compound; symmetry; case; method; ΔE_ads(OH) at the RPBE level [eV]; chlorine adsorption energy calculated with the RPBE functional [eV]; E_ads(Cl) − E_ads(OH) (RPBE) [eV]
NiPtAl2; P21; (100) surface; RPBE; -0.56; -1.00; -0.44